According to r2SCAN, a B33 ZrNi(111) slab (without spin polarization) has an E_surf of 1.82 J/m².

According to r2SCAN, a CaZnBi₂(114) slab (space group I4/mmm, tetragonal) has an E_surf of 0.52 J/m².

According to r2SCAN, a Zr₃Al(100) slab (space group Pm3̄m, cubic) has a r2SCAN-calculated energy of nondissociative adsorption of H₂O of -0.87 eV.

At the HSE06 level, ScInS₃ (space group Fddd, orthorhombic) shows a calculated direct gap E_g^dir of 2.54 eV and a calculated E_g (with SOC) of 2.36 eV.

At the r²SCAN (on a learned potential's structures, which DFT didn't relax again where its forces were small, with any size correction from that potential's own relaxations) level, delafossite copper indium oxide shows an O vacancy migration barrier along the lowest-energy path of 0.61 eV.

According to r2SCAN, the (211) surface of ScNi (space group Pm-3m) (no spin) has an E_surf of 1.61 J/m².

At the DD-r²SCANH with spin-orbit coupling level, orthorhombic germanium monosulfide (space group Pnma, orthorhombic) shows a minimum direct energy gap less the fundamental gap with the dielectric-dependent hybrid DD-r²SCANH of 0.00 eV.

According to r2SCAN, Gd3SnN (space group Pm-3m) has a mean atomic volume of 22.8 A^3/atom.

At the r2SCAN level, HfPd₂ (space group I4/mmm, tetragonal) shows a density of 12.87 g cm⁻³, a ΔE vs. competing phases of 9 meV/atom, a cohesion energy of 5.67 eV/atom and a DOS at E_F of 0.58 per eV per atom.

At the r2SCAN level, a Ca₃Au(101) slab (space group Pnma, orthorhombic) shows an E_surf of 0.61 J/m².

According to r²SCAN+rVV10, Zn₂GeTe₄ (space group I4̄2m, tetragonal) has an E_b (hydrogenic donor) of 46.0 meV, an orbit radius of a donor electron in the hydrogenic model of 13.4 angstrom and a static dielectric constant for point-charge screening of 11.7.

At the HSE06 level, N₂S₃O (space group Cc, monoclinic) shows a calculated band gap of 3.04 eV.